Calculated properties

Experiment gives Cu (Fm-3m) at ambient pressure a shear modulus of 48.3 GPa (293 K, 99.9% purity) and a Young's modulus of 117 GPa (hard temper). Experiment gives Cu (fcc, Fm-3m) at ambient pressure a C11 of 168.4 GPa and a C12 of 121 GPa (single crystal). Cu (space group Fm-3m) (at 6 GPa) was studied in DFT (PBEsol), where its density of states N(E) averaged over approximately EF ± 0.2 eV equals 0.290 states/eV per atom, its mean carrier speed at the Fermi energy equals 11.06 10⁵ m/s, its VRH shear modulus G equals 66.39 GPa, its VRH-averaged elastic modulus E equals 178.8 GPa, its elastic stiffness c11 equals 238.9 GPa and its elastic stiffness c12 equals 172.5 GPa.
WVC2 (space group P-3m1) was studied in DFT (PBEsol), where its density of states N(E) averaged over approximately EF ± 0.2 eV equals 0.630 states/eV per atom, its mean carrier speed at the Fermi energy equals 3.420 10⁵ m/s, its VRH shear modulus G equals 222.2 GPa, its VRH-averaged elastic modulus E equals 549.1 GPa, its elastic stiffness c11 equals 567.5 GPa and its elastic stiffness c12 equals 150.3 GPa.
Within PBE0@PBE, HfSnO4 (space group I4_1/amd) is found to have a theoretical smallest valence-to-conduction band gap at the same k-point of 4.969 eV.
Within MACE-MPA-0 (machine-learned potential), B2 TiRu (-0.5% equibiaxial strain in (001)) (remark: without LO-TO splitting) is found to have a highest Γ-point phonon frequency of 213 cm-1.